Computed values

r2SCAN predicts that Gd3Os (Pnma) has a modulus of rigidity of 26 GPa and a Young's modulus of elasticity of 68 GPa.
r²SCAN+rVV10 gives monoclinic SbB3O6 (C2, No. 5) a modulus of rigidity of 44 GPa and a Young's modulus of elasticity of 108 GPa.